DFT results

| crystal | space group | system | functional | remark | result |
|---|---|---|---|---|---|
| monoclinic ZrO₂ | P2₁/c | O vacancy, 3-fold O site, q = +2, 1e20 cm⁻³ defects, no phonon-carrier scattering, relaxation time approximation at 300 K | r²SCAN + T-matrix and Boltzmann transport | this method missed its lab check on dopants that give free carriers; the defect's scattering is probably a little low; the host's anharmonic force constants fit less well than usual; a lower structure may have been missed; this charge state may not be the stable one | phonon frequency (below which 50% of the heat is carried) 2.7 THz; phonon mean free path (below which 50% of the heat is carried) 25 nm |
| BaAu | Pnma | crystal structure from r²SCAN, cell edges b, c, a in order of increasing length | HSE06 | - | product ρλ of resistivity and mean free path (constant mean free path, along a) 30.7 ×10⁻¹⁶ Ω m²; product ρλ of resistivity and mean free path (constant mean free path, along b) 21.5 ×10⁻¹⁶ Ω m²; product ρλ of resistivity and mean free path (constant mean free path, along c) 29.4 ×10⁻¹⁶ Ω m²; product ρλ of resistivity and mean free path (constant mean free path, from the conductivity's mean over directions) 26.5 ×10⁻¹⁶ Ω m² |
| surface decomposition of CH₃I* to CH₃* + I* on the Si termination of NbSi₂(101̄2) | - | - | rev-vdW-DF2 | this method missed its lab check | activation barrier from the adsorbed reactant 0.63 eV; energy of the transition state relative to the gas-phase reactant -0.05 eV |
| clean (111) surface of copper | - | Al atom (bonded to F and 2 C, and to 2 Cu of the surface) of intact adsorbed AlMe2F, θ = 1.14 nm⁻² | PBEsol ΔSCF on r²SCAN+rVV10 geometries | its lab check passed, but had no case like this; its calibration, in a metal, may not carry over | core-level Al 2p3/2 binding energy (from the Fermi level, calibrated to one measured line) 72.50 eV |